According to DFT-PBEsol, PdMoSe₄ (P2₁/c) (remark: doubtful: the cell and its end members may not have kept one structure) has a mixing energy relative to PdSe₂ and MoSe₂ in the Pbca structure of -93.36 meV atom⁻¹.